[PBE] (100)-oriented Sn2Pb2Au surface (space group Aea2), film thickness 13.9 Å: γ_surf = 0.4 J/m2
[PBEsol] ZnO, slab model of the (10-10) surface, film thickness ~8 Å: electron affinity = 4.9 eV